Task: estimate the DFT-PBEsol result for ordered Ga0.375Al0.625P0.125As0.875 [R3m] (at p = 3 GPa).
Answer: electron effective mass 0.33 m_e

Task: estimate the DFT-r2SCAN result for Ca2BiTaO6 [Fm-3m].
Answer: electron effective mass 0.62 m_e

Q: What does DFT-HSE06 give for InSbF6 [C2/m] (remark: doubtful: the cell may not be fully relaxed)?
A: The electron effective mass is 0.51 m_e.

Task: estimate the MGGAC result for KLuTe4 [P4/nbm].
Answer: electron effective mass 0.56 m_e

Q: What does r2SCAN+D4 give for C18H10Cl2O2S2 [P-1] (at p = 0.5 GPa) (remark: doubtful)?
A: The electron effective mass is 5.31 m_e.

Task: estimate the BEEF-vdW result for CsPbBr3 [P4/mbm] (+2.4% biaxial strain in the (001) plane, other dimensions held) (remark: doubtful: the result may have an error that comes from the set-up or the analysis).
Answer: electron effective mass 0.29 m_e

Q: What does rev-vdW-DF2 give for MgGeO3 [P2_1/m] (at p = 4 GPa)?
A: The electron effective mass is 0.36 m_e.

Task: estimate the DFT-HSE06 result for CaK2Se2 [P-3m1] (-0.8% (10-10) biaxial strain).
Answer: electron effective mass 0.27 m_e

Task: estimate the DFT-PBEsol result for Li2CdSTe [P3m1] (+4.5% (0001) biaxial strain).
Answer: electron effective mass 0.14 m_e

Q: What does rSCAN give for B1 AlN (-3% strain along the [110] axis, no transverse cell relaxation)?
A: The electron effective mass is 0.37 m_e.

Task: estimate the rev-vdW-DF2 result for Bi2Ge3O9 [P63/m] (-1.2% biaxial strain in the (11-20) plane).
Answer: electron effective mass 1.04 m_e

Task: estimate the DFT-r2SCAN result for beta-Zn2V2O7 [C2/m] (-4.5% biaxial strain in the (001) plane).
Answer: electron effective mass 1.39 m_e

Q: What does DFT (LDA) give for ordered In0.8Al0.2P0.8Sb0.2 [Imm2] (remark: doubtful: the gap is so narrow that the bands may be inverted)?
A: The electron effective mass is 0.04 m_e.

Task: estimate the optB88-vdW result for Ba2SrTi3O9 [Cm] (+1.5% shear deformation between [001] and [100]).
Answer: electron effective mass 0.76 m_e

Q: What does LAK give for Li9NTe3 [Pm-3m]?
A: The electron effective mass is 0.34 m_e.

Q: What does r2SCAN+D3(BJ) give for C10H2I2O2S2 [P2_1/c]?
A: The electron effective mass is 2.70 m_e.